Calculated properties

Calculations on the reaction AlH(CH3)2Cl* → Al(CH3)2Cl* + H* on Al/Sc-terminated Al3Sc(111) with rev-vdW-DF2 yield an Al-H bond length in the transition state (breaking bond) of 2.20 Å, a magnitude of the TS imaginary frequency with the slab atoms held fixed of 38 1/cm, a net Bader charge of the adsorbate at the transition state of -1.10 e and a zero-point vibrational energy correction to the forward reaction barrier of -0.02 eV.
Calculations on the reaction AlH(N(CH3)2)* → Al(N(CH3)2)* + H* on Al-terminated RuAl(100) with rev-vdW-DF2 yield an Al-H bond length in the transition state (breaking bond) of 3.22 Å, a magnitude of the TS imaginary frequency with the slab atoms held fixed of 59 1/cm, a net Bader charge of the adsorbate at the transition state of -1.26 e and a zero-point vibrational energy correction to the forward reaction barrier of -0.06 eV.
Calculations on the surface reaction AlH3I* + TaI4* ⟶ TaHI4* + AlH2I* on the Al-terminated Al3Ta(110) slab with rev-vdW-DF2 yield an Al-H bond length in the transition state (breaking bond) of 2.15 Å, a H–Ta distance in the transition state, forming bond of 3.00 Å, a magnitude of the TS imaginary frequency with the slab atoms held fixed of 278 1/cm, a net Bader charge of the adsorbate at the transition state of -2.82 e and a zero-point vibrational energy correction to the forward reaction barrier of -0.04 eV.
With rev-vdW-DF2, we obtain for AlHF(ads) → AlF(ads) + H(ads) on NiAl(110) with mixed Al/Ni termination an Al-H bond length in the transition state (breaking bond) of 2.44 Å, a magnitude of the TS imaginary frequency with the slab atoms held fixed of 298 1/cm, a net Bader charge of the adsorbate at the transition state of 0.38 e and a zero-point vibrational energy correction to the forward reaction barrier of -0.04 eV.
Calculations on splitting of chemisorbed AlHI into adsorbed AlI and a hydrogen adatom on Al-terminated Al3Ti(110) with rev-vdW-DF2 yield an Al-H bond length in the transition state (breaking bond) of 2.42 Å, a magnitude of the TS imaginary frequency with the slab atoms held fixed of 366 1/cm, a net Bader charge of the adsorbate at the transition state of -0.96 e and a zero-point vibrational energy correction to the forward reaction barrier of -0.06 eV.
Calculations on AlH(CH3)(ads) → Al(CH3)(ads) + H(ads) on CoAl(110) with mixed Al/Co termination with rev-vdW-DF2 yield an Al-H bond length in the transition state (breaking bond) of 2.30 Å, a magnitude of the TS imaginary frequency with the slab atoms held fixed of 369 1/cm and a net Bader charge of the adsorbate at the transition state of 0.69 e.
Calculations on dissociation of adsorbed AlH2(N(CH3)2) into adsorbed AlH(N(CH3)2) and an adsorbed H atom on the Al/Ir-terminated (110) surface of IrAl with rev-vdW-DF2 yield an Al-H bond length in the transition state (breaking bond) of 2.79 Å, a magnitude of the TS imaginary frequency with the slab atoms held fixed of 414 1/cm, a net Bader charge of the adsorbate at the transition state of 0.94 e and a zero-point vibrational energy correction to the forward reaction barrier of -0.06 eV.
Calculations on AlH2F* dissociation to AlHF* + H* at the (0001) surface of ruthenium with rev-vdW-DF2 yield an Al-H bond length in the transition state (breaking bond) of 2.48 Å, a magnitude of the TS imaginary frequency with the slab atoms held fixed of 415 1/cm and a net Bader charge of the adsorbate at the transition state of 0.59 e.
With rev-vdW-DF2, we obtain for the reaction AlH3(N(CH3)3)* → AlH2(N(CH3)3)* + H* on Mo(110) precovered with 5.3 Br per nm² (1.12 nm² cell) (remark: the layer rearranges into a higher form than its reference, and a lower one may exist) an Al-H bond length in the transition state (breaking bond) of 2.32 Å, a magnitude of the TS imaginary frequency with the slab atoms held fixed of 369 1/cm, a net Bader charge of the adsorbate at the transition state of 0.04 e and a zero-point vibrational energy correction to the forward reaction barrier of -0.05 eV.
Calculations on the reaction AlH3(N(CH3)3)* → AlH2(N(CH3)3)* + H* on Al-terminated γ-TiAl(110) with rev-vdW-DF2 yield an Al-H bond length in the transition state (breaking bond) of 2.28 Å, a magnitude of the TS imaginary frequency with the slab atoms held fixed of 478 1/cm, a net Bader charge of the adsorbate at the transition state of -1.54 e and a zero-point vibrational energy correction to the forward reaction barrier of -0.07 eV.
Calculations on AlH3* dissociation to AlH2* + H* at the (110) surface of tungsten with rev-vdW-DF2 yield an Al-H bond length in the transition state (breaking bond) of 1.93 Å, a magnitude of the TS imaginary frequency with the slab atoms held fixed of 270 1/cm, a net Bader charge of the adsorbate at the transition state of -0.20 e and a zero-point vibrational energy correction to the forward reaction barrier of -0.04 eV.
With rev-vdW-DF2, we obtain for the reaction AlH(hfac)* → Al(hfac)* + H* on Rh(111) (hfac: hexafluoroacetylacetonate) an Al-H bond length in the transition state (breaking bond) of 2.56 Å, a magnitude of the TS imaginary frequency with the slab atoms held fixed of 348 1/cm, a net Bader charge of the adsorbate at the transition state of 0.32 e and a zero-point vibrational energy correction to the forward reaction barrier of -0.04 eV.
With rev-vdW-DF2, we obtain for the reaction AlH(CH2CHCH2)* → Al(CH2CHCH2)* + H* on Al/Rh-terminated RhAl(110) an Al-H bond length in the transition state (breaking bond) of 2.54 Å, a magnitude of the TS imaginary frequency with the slab atoms held fixed of 260 1/cm, a net Bader charge of the adsorbate at the transition state of 0.85 e and a zero-point vibrational energy correction to the forward reaction barrier of -0.04 eV.
With rev-vdW-DF2, we obtain for *AlH2I → *AlHI + *H on theta-CuAl2(001) (Al-terminated) an Al-H bond length in the transition state (breaking bond) of 2.33 Å, a magnitude of the TS imaginary frequency with the slab atoms held fixed of 117 1/cm, a net Bader charge of the adsorbate at the transition state of -1.22 e and a zero-point vibrational energy correction to the forward reaction barrier of -0.03 eV.
Calculations on the elementary step AlH3(N(CH3)3)* → AlH2(N(CH3)3)* + H* over the Cu(111) slab with rev-vdW-DF2 (remark: it probably has a faster way to split) yield an Al-H bond length in the transition state (breaking bond) of 2.02 Å, a magnitude of the TS imaginary frequency with the slab atoms held fixed of 267 1/cm, a net Bader charge of the adsorbate at the transition state of 0.39 e and a zero-point vibrational energy correction to the forward reaction barrier of -0.07 eV.
Calculations on AlHCl* dissociation to AlCl* + H* at the (0001) surface of cobalt with rev-vdW-DF2 (remark: the saddle is mainly another motion than the bond's breaking) yield an Al-H bond length in the transition state (breaking bond) of 1.61 Å, a magnitude of the TS imaginary frequency with the slab atoms held fixed of 89 1/cm, a net Bader charge of the adsorbate at the transition state of 0.50 e and a zero-point vibrational energy correction to the forward reaction barrier of -0.02 eV.